Simulation summary

With hybrid DFT (HSE06), we obtain for Cs2TlH3F6 (space group #12) (remark: doubtful: it includes the strain energy of another functional's geometry) an energy of mixing from CsHF2 and TlHF2 in the R-3m structure of 0.082 meV/atom.